First-principles data

CaNb15C8 (Cm) by DFT (r2SCAN) → net magnetic moment 0.00 μB/atom
Na₃AlSe₃ (P2₁/c, no. 14) by r²SCAN+rVV10 → net magnetic moment 0.00 μB/atom
TiW₇ (P4/mmm, no. 123) by DFT (r2SCAN) → shear modulus 134 GPa, Young's modulus 347 GPa
Pt₆Si₅(100) (P2₁/m, no. 11) by DFT (r2SCAN) → surface energy 1.52 J/m2
Fe₂VSe₃ (Pmmn, no. 59) by r²SCAN+rVV10 → formation energy -0.52 eV/atom
Cd₅OS₄ (I4̄, no. 82) by hybrid DFT (HSE06) → net magnetic moment 0.00 μB/atom
Bi₄Ir₆O₁₉ (I23, no. 197) by DFT (r2SCAN) → formation energy -0.96 eV/atom
Mg₅Pd₃(211) (I4/mcm, no. 140) by r²SCAN+rVV10 → surface energy 1.18 J/m2
Sc₄Sb₃Se(011̄8) (R3̄m, no. 166) by r²SCAN+rVV10 → surface energy 0.68 J/m2
Mn3Co3Ga2 (R3m) by DFT (r2SCAN) → net magnetic moment 0.77 μB/atom
Heusler Fe₂MnGe by DFT (r2SCAN) → shear modulus 63 GPa, Young's modulus 162 GPa
K₂HgO₂ (I4/mmm, no. 139) by DFT (r2SCAN) → calculated least direct gap 2.70 eV